Simulation summary

V2Mg2SrO8 (R3m)
functional: r2SCAN-L
formation energy: -2.6 eV/atom

PtFe4Hf (F-43m), all spins aligned parallel
functional: GGA-PBEsol
mean atomic volume: 13 Å³ per atom